HfSnSe₄ (P2/m) | PBE+D3(BJ) | electronic DOS in a window of about ±0.2 eV centered on the Fermi energy 0.225 states/eV per atom
beta-LiAg (110) (Pm3̄m), 6.7 Å film | GGA-PBE | electronic DOS in a window of about ±0.2 eV centered on the Fermi energy 0.301 states/eV per atom
BaNiS2 (P4/nmm), (100) surface, 8.7 Å film | GGA-PBEsol (remark: doubtful) | electronic DOS in a window of about ±0.2 eV centered on the Fermi energy 0.683 states/eV per atom
NiAl, thin (110)-oriented layer, about 12 Å thick, with Pt for the outermost Al | GGA-PBEsol | electronic DOS in a window of about ±0.2 eV centered on the Fermi energy 0.614 states/eV per atom